Calculated properties

gaseous Mo(NtBu)(NH2)2, name: diamido(tert-butylimido)molybdenum
functional: ωB97M-V//ωB97X-D3(BJ)
remark: a ground state's spin is unsure
ground-state spin multiplicity: 1

GaN:Be (layered hexagonal, planarity enforced, Be = 6.25% of cations, compensating V_N = 2.08% of N sites), no applied stress, one SQS realization with cell contents Ga$_{45}$Be$_3$N$_{47}$
functional: DFT-PBEsol
remark: not checked against measurements
lattice constant a: 3.291 Å
lattice constant c: 4.690 Å

loss of one H atom from adsorbed CH$_2$CH to the surface, forming C$_2$H$_2$* and H*, on Al-terminated Al$_3$Ti(110)
functional: optB88-vdW//rev-vdW-DF2
remark: not checked against measurements
reaction energy (each species adsorbed separately): -0.04 eV

α-cristobalite SiO2(101) with 4.9 NH2 per nm²
functional: r2SCAN on r2SCAN+rVV10 geometries
remark: one of several forms of this termination; the surface is metastable, as it has a lower form
electronic dielectric constant (in the middle of a thin slab, along its normal): 2.2

α-BeO, boron substitutional on beryllium (B$_\text{Be}$), charge state +1, free-carrier scattering neglected, defect concentration 1 × 10²⁰ cm⁻³, directionally averaged
functional: PBEsol (partly with r2SCAN force constants) + T-matrix and Boltzmann transport
remark: the same calculation in r2SCAN missed its lab check on dopants that give free carriers; the defect's scattering is probably a little low
reduction of the lattice thermal conductivity at 300 K: 26 %
added thermal resistivity at 300 K: 0.96 m K/kW

gas-phase dissociative ionization e⁻ + PhNMe2 → Ph⁺ + NMe2 + 2 e⁻, parent molecule: N,N-dimethylaniline
functional: r2SCAN-D4//ωB97X-D3(BJ)
thermochemical threshold energy at 0 K: 11.89 eV

amorphous form of Ga$_2$O$_3$, O atom (neighbours Ga at 1.84 Å (which has 4 O), Ga at 1.92 Å (5 O), Ga at 1.93 Å (3 O); 2.7 Å from the defect) at an O vacancy (charge +1; the missing O was bonded to 3 Ga; nearest metals Ga at 1.9 Å, Ga at 2.3 Å, Ga at 2.5 Å, Ga at 2.7 Å and Ga at 2.9 Å)
functional: DFT-r2SCAN
remark: a learned potential made the glass; the structure isn't a minimum in HSE06; this form is never the stable one in HSE06
net s spin on the atom (in its PAW sphere): 0.014 electrons
net p spin on the atom (in its PAW sphere): 0.050 electrons

gaseous Ru(CO)3
functional: ωB97M-V//ωB97X-D3(BJ)
energy of the triplet relative to the singlet: 24.8 kJ/mol

a free-standing (001) film of 7 cation layers cut from brookite (Pbca) TiO2, indexed on a 9.2 × 5.4 × 5.1 Å cell, bare
functional: one-shot HSE06 on r2SCAN+rVV10 orbitals and geometries
remark: this method missed its lab check; the k-mesh can miss a band edge
ionisation energy (from the bulk band edge, mean of both faces): 8.18 eV

a-InGaZnO (In:Ga:Zn = 2:3:1), In atom (neighbours O at 2.08, 2.09, 2.10 and 2.18 Å; nearest metal Ga at 2.96 Å; 1.67 Å from the defect) with the most spin in its sphere at an O vacancy holding one H (charge 0; as H on metal; the missing O was bonded to 2 In and 2 Ga; nearest metals In at 1.7 Å, Zn at 1.8 Å, Ga at 2.2 Å, Ga at 3.2 Å and Ga at 3.6 Å)
functional: DFT-r2SCAN
remark: a learned potential made the glass; it may ionize in a larger cell; this form is never the stable one in HSE06
net s spin on the atom (in its PAW sphere): 0.054 electrons
net p spin on the atom (in its PAW sphere): 0.057 electrons
net d spin on the atom (in its PAW sphere): 0.018 electrons

acetylacetone (enol) adsorbed on Ge(100)-(2×1), with one H on each dimer atom, molecular adsorbate, areal density 0.78 nm⁻²
functional: r2SCAN+rVV10
shortest nonbonded distance from adsorbate O to surface Ge: 3.28 Å
largest change in O-H bond length on adsorption: -0.016 Å

TiSi$_2$ in Fddd, #70, lithium diffusing by the vacancy mechanism, substitutional on the Si site, paired with V_Si, lattice parameters a < b < c
functional: RPBE on r2SCAN geometries
remark: not checked against measurements; activation energies built on it missed their lab check
migration barrier (in all three dimensions): 1.03 eV
top of the highest hop in which the guest moves (above the lowest guest-vacancy pair): 0.13 eV

lone Fe atom on free-standing graphene with a N–O alternately co-doped double vacancy (4 rim atoms substituted)
functional: HSE06+rVV10 on r2SCAN+rVV10 geometries
remark: the same calculation in r2SCAN+rVV10 missed its lab check
binding energy (at its deepest site, against the free atom, positive if bound): 3.33 eV
energy relative to an adatom on the pristine sheet (at its deepest site): -3.19 eV

surface reaction SiCl$_2$N(C(CH$_3$)(NCH(CH$_3$)$_2$))(CH(CH$_3$)$_2$)(ads) → SiClN(C(CH$_3$)(NCH(CH$_3$)$_2$))(CH(CH$_3$)$_2$)(ads) + Cl(ads) on CoSi$_2$(111) (Si termination)
functional: harmonic transition-state theory on rev-vdW-DF2
remark: this method missed its lab check on barriers
log10 of the forward rate constant in s⁻¹ (200 °C): 8.1
log10 of the forward rate constant in s⁻¹ (300 °C): 9.0
log10 of the forward rate constant in s⁻¹ (400 °C): 9.7
log10 of the backward rate constant in s⁻¹ (300 °C, per site at unit coverages): 8.3

Cu_4 adsorbed on Si$_{0.5}$Ge$_{0.5}$(100)-(2×1) with two H atoms per surface dimer, one at each end, best structure from the search, no reaction with the substrate
functional: rev-vdW-DF2
remark: the same calculation in r2SCAN+rVV10 missed its lab check; an atom lies within the surface; includes the cost of raising sunken adatoms to the surface; rests on an intact structure that is metastable against reacting with the surface; the flat form isn't level
binding energy per atom against isolated adatoms (positive if bound): 0.61 eV
energy to detach one atom as an isolated adatom: 0.92 eV

wurtzite AlN in P6$_3$mc, #186, hydrogen substitutional on nitrogen (H$_\text{N}$), q = +2, without phonon-carrier scattering, orientational average
functional: HSE06 (partly with r2SCAN force constants) + T-matrix and Boltzmann transport
remark: the same calculation in r2SCAN missed its lab check on dopants that give free carriers; the defect's scattering is probably a little low
threshold defect concentration (lowering the lattice thermal conductivity at 300 K by 10%): 5.5e+18 cm⁻³
threshold defect concentration (lowering the lattice thermal conductivity at 300 K by 50%): 8.7e+19 cm⁻³

H-saturated Si(110) (one H bonded to each top Si atom) after 6.4 H per nm² has been adsorbed, 1.25 nm² supercell
functional: r2SCAN+rVV10
remark: a rebuilt layer, which a real surface needn't reach; from a provisional projection
mean ICOHP of the intact back bonds to Si before the modification (lifted surface Si bonded to 3 H of the added atoms): -5.58 eV
mean ICOHP of the intact back bonds to Si after the modification (lifted surface Si bonded to 3 H of the added atoms): -5.54 eV

the reaction IrF* → Ir* + F* on Ir(111) precovered with 16.5 Si per nm², 1.03 nm² cell
functional: harmonic transition-state theory on rev-vdW-DF2
remark: this method missed its lab check on clean surfaces' barriers; the surface itself rearranges; the layer has a lower arrangement that the search missed; the barrier may be far too high, as the path may not begin at the reactant's lowest pose; counts from the reactant's rearranged layer; the top may be too high, as its layer is in a higher form than the reactant's; the layer is metastable
log10 of the backward rate constant in s⁻¹ (300 °C, per site at unit coverages): -4.4

cleavage of the CFClBr–H bond in gas-phase CHFClBr
functional: ωB97M-V//ωB97X-D3(BJ)
remark: not checked against measurements
bond dissociation energy at 0 K: 4.12 eV

wurtzite ZnO, vacancy-assisted diffusion of substitutional calcium on zinc sites, path: the lowest for long-range travel within one plane, charge -2
functional: DFT-r2SCAN
remark: a rival form or path lies close; it may have changed its form; not checked against measurements
migration barrier at -2% biaxial strain in the (001) plane: 0.944 eV

reaction InCl$_2$(OCH$_2$CF$_3$)(g) + e⁻ → InCl$_2$⁻(g) + OCH$_2$CF$_3$(g)
functional: ωB97M-V//ωB97X-D3(BJ)
remark: not checked against measurements
thermochemical threshold energy at 0 K: -0.17 eV

BeAu$_2$ in I4/mmm, #139, geometry optimized at the r²SCAN level
functional: LAK
ballistic conductance per area (across the (001) plane): 0.834 ×10¹⁵ S/m²
ballistic conductance per area (across the (100) plane): 0.871 ×10¹⁵ S/m²
ballistic conductance per area (across the (110) plane): 0.836 ×10¹⁵ S/m²
ballistic conductance per area (across the (101) plane): 0.861 ×10¹⁵ S/m²
ballistic conductance per area (across the (111) plane): 0.853 ×10¹⁵ S/m²

a shorted capacitor of polar (Pca21) HfO2 (001) between LaO-ended LaNiO3(001) electrodes, 8 cation planes thick, cubic perovskite LaNiO3 strained to fit the film, abrupt single-domain model, polarization counted from cubic fluorite
functional: LDA on r2SCAN+rVV10 geometries
remark: the same calculation in HSE06 missed its lab check; the electrode is strained by up to 6.6%; an electrode reconstructed
electron barrier (interface that the polarization points away from): 2.96 eV
electron barrier (interface that the polarization points toward): 2.66 eV
hole barrier (interface that the polarization points away from): 1.30 eV
hole barrier (interface that the polarization points toward): 1.60 eV

a-InGaZnO (In:Ga:Zn = 1:1:2), Zn atom (bonded to 4 O at 1.90 to 2.11 Å), defect-free quenched configuration #2
functional: DFT-r2SCAN
remark: such values missed their lab check; a learned potential made the glass
quadrupole coupling C_Q of ⁶⁷Zn: 38.9 MHz
field-gradient asymmetry η: 0.43

single gas-phase pair of neutral Li and Hf atoms, state: lowest found, ratio: interaction energy / unscreened nuclear repulsion energy
functional: scalar-relativistic r2SCAN
remark: not checked against measurements; lacks spin-orbit coupling, which matters here
screening function (2.2 Å apart): -6.15e-05
screening function (2.4 Å apart): -0.000276

Sb_6 on clean monoclinic HfO$_2$($\bar{1}$11), no chemical reaction with the support
functional: r2SCAN+rVV10
remark: this method missed its lab check; a larger cell may hold a lower, longer shape; the flat form isn't level
energy of the heaped or upright form less the flat-lying form: -0.94 eV

clean Mo(110) surface, adsorbed product of the step WF5* → WF4* + F* (earlier: WF6 dissociates at its bond to F), 0.89 nm⁻² coverage
functional: r2SCAN on r2SCAN+rVV10 geometries
remark: the product may have lower forms
work function with the adsorbate: 4.84 eV

Pb-doped, O-deficient tetragonal Hf$_{0.5}$Zr$_{0.5}$O$_2$ (P42/nmc) with Pb on 3.12% of cation sites and compensating vacancies on 1.56% of O sites, no applied stress, one SQS realization with cell contents Zr$_{16}$Hf$_{15}$PbO$_{63}$
functional: DFT-r2SCAN
remark: the same calculation in r2SCAN+rVV10 missed its lab check; the tetragonal cell has distorted in this method
energy relative to the polar Pca21 phase: 46.3 meV per formula unit

gas-phase reaction MoO2(Me-amd)2 + NH3 → MoO2(NH2)(Me-amd) + HMe-amd, Me-amd: N,N'-dimethylacetamidinato
functional: transition-state theory on CCSD(T)//PBE0-D3(BJ)
remark: not checked against measurements; the saddle lies below the separated products; the barrier from the reactants' complex may be much higher
log10 of the rate per molecule in s⁻¹ under 100 Pa of the co-reactant (200 °C): -1.9
log10 of the rate per molecule in s⁻¹ under 100 Pa of the co-reactant (300 °C): -1.3
log10 of the rate per molecule in s⁻¹ under 100 Pa of the co-reactant (400 °C): -0.9

cleavage of the TiF–Cl bond in gas-phase TiFCl
functional: r2SCAN-D4//ωB97X-D3(BJ)
remark: not checked against measurements
bond dissociation energy at 0 K: 4.98 eV

hexagonal La2O3 in P-3m1, interstitial Mo, with the pure elements as reservoirs
functional: r2SCAN with HSE06 band edges
remark: a lower state may be missing; not checked against measurements
formation energy with Fermi level in mid gap: 2.94 eV
most stable charge with Fermi level in mid gap: 3 e

the (33-61) twin boundary in WC-type WC
functional: DFT-PBEsol
remark: not checked against measurements
work of separation: 4.49 J/m²